First-principles data

formula, case, method, result
"2nd intermediate of water cleaving the Si–N bond of SiF3–N(SiH3)2 (cluster model, silicon nitride) in aqueous solution", "2 further explicit waters, in pure water, associative path; at this point: adduct", B3LYP-D4/C-PCM, Si–N distance to the leaving group 1.779 Å
seventh transition state in the aqueous cleavage of the Si-N bond of Si(NHSiH3)2F-NHSiH3 (a cluster model of silicon nitride) by water (helped by H3PO4), "3 further explicit waters, etchant at 1 mol/L, associative path; at this point: Si-N breaks", B3LYP-D4/C-PCM, Si–N distance to the leaving group 2.698 Å; modulus of the imaginary frequency ωi 69 1/cm